Q: What does GGA-PBE give for Cd3ZnS2Te2 [Pm]?
A: The mean distance from Te to its 4 nearest neighbours is 2.759 Å.

Task: estimate the GGA-PBEsol result for Cd3SSeTe [No. 25] (1/1 SL).
Answer: mean distance from Te to its 4 nearest neighbours 2.781 Å